{"compound": "AlCoLa", "space_group": "C2/m, No. 12", "method": "WC", "DOS within ~0.2 eV of EF [states/eV per atom]": 0.696}
{"compound": "Cs3FeBr5", "space_group": "I4/mcm", "method": "GGA-PBEsol", "calculated widest band gap in the vicinity of the Fermi level [eV]": 1.526, "calculated energy gap between occupied and unoccupied states [eV]": 0.000}
{"compound": "Ga3In3PSb5", "space_group": "Cm, No. 8", "system": "Cd replacing In (next to 1 P and 3 Sb), 1 in 9", "method": "GGA-PBEsol", "substitution energy [eV]": 0.35}
{"compound": "MgH4O2I2", "space_group": "C2/m, No. 12", "system": "Se replacing I, 1 in 6", "method": "MACE-MPA-0 (machine-learned potential)", "substitution energy [eV]": 1.01}
{"compound": "Ta3Ir2PdGaIn2", "space_group": "Amm2", "method": "GGA-PBEsol", "DOS within ~0.4 eV of EF [states/eV per atom]": 0.492}
{"compound": "ordered Sc0.4In0.4Ga0.2N", "space_group": "R3m, No. 160", "system": "C replacing N (next to 6 Sc), 20% C", "method": "HSE06 hybrid DFT", "calculated widest band gap in the vicinity of the Fermi level [eV]": 0.349, "calculated energy gap between occupied and unoccupied states [eV]": 0.000}
{"compound": "Bi3Sb3Te8", "space_group": "C2/m, No. 12", "method": "MACE-MPA-0 (machine-learned potential)", "transverse elastic wave velocity in the polycrystal [km s⁻¹]": 1.601, "Debye temperature from elastic wave velocities [K]": 161.7}
{"compound": "AlIn5P6", "space_group": "Pm, No. 6", "method": "HSE06 hybrid DFT", "average volume per atom [Å^3/atom]": 24.7}